Calculated properties

Calculations on CoNiCuGa2 in P3m1 with HSE06 yield an elastic modulus C33 of 276.9 GPa, an elastic modulus C44 of 37.67 GPa, an isotropic Poisson ratio (VRH) of 0.343, a longitudinal wave velocity of the polycrystalline aggregate of 5.100 km s⁻¹, a vt (polycrystal) of 2.494 km s⁻¹ and a Debye temperature derived from elastic moduli of 353.2 K.
With HSE06, we obtain for In3BN3P in P3m1 (+2% biaxial strain in the (11-20) plane, other dimensions held) a computed electronic band gap of 0.00 eV.
With MACE-MPA-0 (machine-learned potential), we obtain for Cs4RbAgO2Te in P4/mmm a bulk elastic modulus of 19 GPa.
Calculations on CuInSn in R-3m with LDA yield a DOS near EF (about ±0.2 eV) of 0.390 states/eV per atom.
Calculations on Cd3HgSb4As4 in R3m (biaxial ε∥ = +4.5%, (0001) plane) with CHGNet 0.3.0 (machine-learned potential) (remark: doubtful: it relaxed to a cell whose proportions differ from the given one's by over 8%; without LO-TO splitting) yield a highest phonon wavenumber at q = 0 (without LO–TO splitting) of 146 cm-1.
With SCAN, we obtain for IrRhSn4 in P4/mmm a DOS near EF (about ±0.2 eV) of 0.372 states/eV per atom.
Calculations on LaIrH6 in R-3m (biaxial ε∥ = +1.2%, (11-20) plane) with MACE-MPA-0 (machine-learned potential) yield an energy relative to the unstrained structure of 1.200 meV/atom and a mean in-plane stress σ∥ (positive = tensile) of 1.669 GPa.
With HSE06, we obtain for CoPS in Pmn21 (-2% uniaxial strain along [100]) a lowest ω_opt(Γ) (< 0 if imaginary) of 206.2 cm-1.